Computed values

Q: What does r2SCAN, under hydrostatic pressure give for orthorhombic Co$_{2}$Fe$_{9}$VSi$_{4}$ [Cmmm]?
A: The bulk modulus under hydrostatic pressure is 180 GPa.

Q: What does r2SCAN+D4, under hydrostatic pressure give for orthorhombic SeCl$_{2}$ [P2$_{1}$2$_{1}$2$_{1}$]?
A: The bulk modulus under hydrostatic pressure is 9 GPa.

Task: estimate the r2SCAN, under hydrostatic pressure result for rhombohedral NbNaO$_{3}$ [R3c].
Answer: bulk modulus under hydrostatic pressure 119 GPa

Q: What does r2SCAN, under hydrostatic pressure give for orthorhombic Mn$_{2}$MgCaO$_{4}$ [Pmn2$_{1}$]?
A: The bulk modulus under hydrostatic pressure is 110 GPa.